When Cd2 Mg1 S1 Te2 in No. 8 is calculated with r2SCAN, the electron effective mass m* is 0.15 mₑ. When Ti3Mg5 in Pmmm is calculated with HSE06 (remark: doubtful: it relaxed to a cell whose proportions differ from the given one's by over 8%), the enthalpy of formation is 0.13 eV/atom.